Calculated properties

Calculations on Al2MoO6 (P42/mnm) with perturbation theory (r2SCAN) yield a clamped-ion permittivity ε∞ used for AMSET transport calculations of 5.2.
With perturbation theory (r2SCAN), we obtain for CdZn3Se4 (Pmn21) (temperature: 600, bands: hse06, carriers: holes, doping: 19) a clamped-ion permittivity ε∞ used for AMSET transport calculations of 6.3.
With perturbation theory (r2SCAN), we obtain for AgAlGeSe4 (I-4) a clamped-ion permittivity ε∞ used for AMSET transport calculations of 7.0.
With perturbation theory (r2SCAN), we obtain for tetradymite-type Sb2Te2S (temperature: 600, bands: hse06, carriers: holes, doping: 19) a clamped-ion permittivity ε∞ used for AMSET transport calculations of 21.1.
With perturbation theory (r2SCAN), we obtain for Ca3SnF2 (Pnma) (temperature: 600, bands: hse06, carriers: holes, doping: 19) a clamped-ion permittivity ε∞ used for AMSET transport calculations of 9.1.
With perturbation theory (r2SCAN), we obtain for Zn5SeS4 (I-4m2) a clamped-ion permittivity ε∞ used for AMSET transport calculations of 5.6.
With perturbation theory (r2SCAN), we obtain for AgCuZnSiSe4 (I-4) a clamped-ion permittivity ε∞ used for AMSET transport calculations of 8.0.
With perturbation theory (r2SCAN), we obtain for In2Te2S (Cc) a clamped-ion permittivity ε∞ used for AMSET transport calculations of 7.5.